DFT results

formula  system  theory  remark  indium-115 quadrupolar coupling C_Q [MHz]
amorphous phase of InGaZnO₄ (3 K/ps quench)  In atom (bonded to 5 O at 2.10 to 2.27 Å), undefected host, quenched structure no. 5  HSE06 on r2SCAN geometries  such values missed their lab check, which had only other elements; a learned potential made the glass; the sign means little, as η is near 1  136